| formula | symmetry | case | functional | remark | net spin magnetization integrated over the cell [μB] | maximum spin magnetic moment on a single atom [μB] |
|---|---|---|---|---|---|---|
| K2TaNbO6 | C2 | N substituting for O (site 1 of 5), 1 in 18 | PBE0@PBE | - | 1 | 0.256 |
| titanium orthosilicate (TiSiO₄) | #3 | Sb_Ti (site 2 of 2), site fraction 1/6 | DFT (PBE) | - | 1 | 0.152 |
| Ca₂PI | #166 | Se_I, 25% Se doping | DFT (PBEsol) | doubtful | 0.407 | 0.078 |
| carbon (C) | - | N_C in a sheet, doped with 3.12% nitrogen, biaxially strained in-plane by +1.5% | DFT (PBEsol) | doubtful: the moment doesn't fit the electron count, so bands are partly filled on this k-mesh | 0.556 | 0.062 |
| LaYTa₂O₈ | #3 | Taᵢ (q = 0), 24-atom host supercell | DFT (PBE) | - | 1 | 0.542 |
| AgBiPCl | - | S substituting for P in a sheet, under +1% of biaxial strain in its plane, 25% S | WC | doubtful: the moment doesn't fit the electron count, so bands are partly filled on this k-mesh | 0.850 | 0.212 |
| BiSbTe₃ | - | Sn_Bi in a sheet, site fraction 1/4 | DFT (r2SCAN) | doubtful: the moment doesn't fit the electron count, so bands are partly filled on this k-mesh | 0.776 | 0.106 |
| barium hypomanganate (Ba₃Mn₂O₈) | #166 | W_Mn, site fraction 1/4 | DFT (PBEsol) | - | 7 | 1.989 |